1. o-HfO2 [Pca2_1], oxygen divacancy (VO–VO), charge +1, spin 1/2, on the O site with 3 Hf at a mean 2.10 Å and the O site with 4 Hf at a mean 2.18 Å, about C1 symmetry, nucleus: Hf with 6 O at 2.03 to 2.20 Å, 5.12 Å from the atom with the most spin: DD-PBE0 on HSE06 geometries (remark: hardly checked against measurements for such a metal; the electron may be partly the host's own; the orbital term is left out, and may be large; the isotropic part lacks core polarization) A_iso(¹⁷⁷Hf) 15.4 MHz, axial hyperfine constant b of hafnium-177 with A∥ = a + 2b 1.31 MHz
2. ordered Hf0.5Zr0.5O2 [Pc], O-site C (CO), polar orthorhombic phase, Hf and Zr in alternate (001) planes, charge +1, spin 1/2, on the O site with 2 Hf and 2 Zr at a mean 2.19 Å, about C1 symmetry, nucleus: Hf with 6 O at 2.02 to 2.36 Å and 1 C at 2.53 Å, 2.53 Å from the atom with the most spin: HSE06 hybrid DFT (remark: this charge is never the stable one; the isotropic part lacks core polarization) A_iso(¹⁷⁷Hf) 28.8 MHz, axial hyperfine constant b of hafnium-177 with A∥ = a + 2b 6.87 MHz
3. HfSiO4 [I4_1/amd], Si-site B (BSi), charge 0, spin 1/2, about Cs symmetry, nucleus: Hf with 8 O at 2.06 to 2.30 Å, 2.3 Å from the atom with the most spin: HSE06 hybrid DFT (remark: the isotropic part lacks core polarization) A_iso(¹⁷⁷Hf) -11.2 MHz, axial hyperfine constant b of hafnium-177 with A∥ = a + 2b -0.71 MHz